[HSE06] La2Pd3InSi4 (P-4m2), neutral In-on-Si antisite (site 2 of 3), 30-atom cell: DOS within ~0.4 eV of E_F = 0.282 states/eV per atom
[r2SCAN+SOC] tetragonal YZrSb (I4/mmm): DOS within ~0.4 eV of E_F = 0.911 states/eV per atom
[r2SCAN+SOC] skutterudite ThPt4Ge12, point defect Ag_Pt, 1 in 8: DOS within ~0.4 eV of E_F = 0.401 states/eV per atom
[r2SCAN+SOC] tetragonal Sr2Cu4AsSb3 (P-4m2): DOS within ~0.4 eV of E_F = 0.293 states/eV per atom
[r2SCAN+rVV10] SrCa3Mg (Pm-3m), Li substituting for Mg, 1 in 6: DOS within ~0.4 eV of E_F = 0.998 states/eV per atom
[HSEsol] Heusler FeCo2Ge (Fm-3m): DOS within ~0.4 eV of E_F = 0.117 states/eV per atom, spin polarization P close to the Fermi level = 96.24 %, highest spin moment of any atom = 3.289 Bohr magnetons
[r2SCAN] tetragonal Sr4Zn (I4/mmm), point defect O_i×, 25-atom cell: DOS within ~0.4 eV of E_F = 0.987 states/eV per atom
[r2SCAN] tetragonal IrRh2Pt (P4/mmm): DOS within ~0.4 eV of E_F = 1.159 states/eV per atom
[r2SCAN+rVV10] orthorhombic MnFe4Pt3Ni4 (Pmmm): DOS within ~0.4 eV of E_F = 0.590 states/eV per atom, spin polarization P close to the Fermi level = -54.29 %, highest spin moment of any atom = 3.904 Bohr magnetons
[HSE06] HfV3Ga2N2 (P3m1): DOS within ~0.4 eV of E_F = 0.453 states/eV per atom
[r2SCAN] tetragonal TaFePt14 (P4/mmm), point defect N_i×, 32-atom cell: DOS within ~0.4 eV of E_F = 0.884 states/eV per atom, spin polarization P close to the Fermi level = -3.56 %, net spin magnetic moment per cell = 10.24 Bohr magnetons, highest spin moment of any atom = 3.593 Bohr magnetons
[PBEsol] Sr2Pd5P2 (P4/mmm), Ca substituting for Sr (16-fold site), 1 in 8: DOS within ~0.4 eV of E_F = 0.359 states/eV per atom
[r2SCAN+SOC] cubic V3Te (Pm-3n): DOS within ~0.4 eV of E_F = 0.611 states/eV per atom
[PBEsol] tetragonal Ni8In2P (P4/mmm), point defect Se_P, 1 in 4: DOS within ~0.4 eV of E_F = 0.821 states/eV per atom
[HSE12] cubic V3Cr5 (Im-3m), neutral vanadium-on-chromium antisite defect (next to 2 Cr and 6 V), 32-atom cell: DOS within ~0.4 eV of E_F = 0.558 states/eV per atom
[r2SCAN] hexagonal W3Ni2Al3 (P-62m): DOS within ~0.4 eV of E_F = 0.792 states/eV per atom
[r2SCAN] cubic V2Pd (Fd-3m), neutral vanadium-on-palladium antisite defect, 24-atom cell: DOS within ~0.4 eV of E_F = 0.868 states/eV per atom
[r2SCAN+SOC] cubic Sc2Ir6B (Fm-3m), point defect Ti_Sc, 1 in 8: DOS within ~0.4 eV of E_F = 0.451 states/eV per atom
[HSE06] cubic tantalum monoxide (Pm-3m), point defect Sb_Ta, 1 in 12 (remark: doubtful: the average over energy may be far from the value at the Fermi level itself, and can even change the other way): DOS within ~0.4 eV of E_F = 0.192 states/eV per atom
[OFR2] monoclinic InGa3N2As2 (Pm), point defect V_As× (next to 4 Ga), 32-atom cell: DOS within ~0.4 eV of E_F = 0.090 states/eV per atom
[r2SCAN] rhombohedral LaNiO3: DOS within ~0.4 eV of E_F = 0.116 states/eV per atom, spin polarization P close to the Fermi level = 92.78 %, highest spin moment of any atom = 1.006 Bohr magnetons
[rVV10] δ-Sb₂Te, Sb-site Lu (site 1 of 3), sublattice concentration 1/24: DOS within ~0.4 eV of E_F = 0.269 states/eV per atom
[HSEsol] tetragonal TaRu2 (I4_1/amd): DOS within ~0.4 eV of E_F = 0.718 states/eV per atom
[HISS] rhombohedral SrCaNiZn (R3m), point defect Zn_Ni×, 28-atom cell: DOS within ~0.4 eV of E_F = 0.543 states/eV per atom